## Fe$_5$Ga$_3$ (space group #65)
PBEsol results
density of states within about 0.4 eV of the Fermi level: 0.865 states/eV per atom
spin polarisation near the Fermi level: -55.80 %
largest spin moment on one atom: 2.068 μB

## AgCu$_2$Al (space group #99)
HSE06 results
density of states within about 0.4 eV of the Fermi level: 0.210 states/eV per atom

## Co$_2$ZrSi$_2$ (space group #139), Mo atom occupying a Co lattice site (Mo$_{Co}$), 1 out of 10
SOGGA results
density of states within about 0.4 eV of the Fermi level: 0.653 states/eV per atom

## D024 TiPt$_3$, Cu atom occupying a Pt lattice site (Cu$_{Pt}$) (site 2 of 2), 1 out of 24
HSE06 results
density of states within about 0.4 eV of the Fermi level: 0.291 states/eV per atom